Q: What does r²SCAN give for c-Si (Fd-3m) at a substitutional Sn doping level of 2.3×10²⁰ cm⁻³ (atomic fraction 0.463%) (r2SCAN cell size and shape kept as before doping, periodically spaced neutral dopants, local point group -43m) (remark: not checked against measurements)?
A: The mean nearest-neighbor distance of Sn is 2.532 Å, the displacement of Sn from the lattice site is 0.00 Å and the mean nearest-neighbor distance of the replaced atom in the undoped host is 2.357 Å.

Task: estimate the LDA on r2SCAN+rVV10 geometries result for a freestanding ZrO2 membrane with (100) faces and 6 cation layers, derived from the centrosymmetric Pbcn polymorph (1 adsorbed H2O per face per 29 Å² surface unit cell, indices based on a 5.0 × 5.6 × 5.2 Å unit cell) (remark: the same calculation in r2SCAN+rVV10 missed its lab check; the Pbcn crystal isn't quite a minimum).
Answer: surface energy (mean of both faces, relative to the crystal and free H2O at 0 K) 0.76 J/m² and energy change from the bare film (per H2O taken up, negative if favorable) -2.550 eV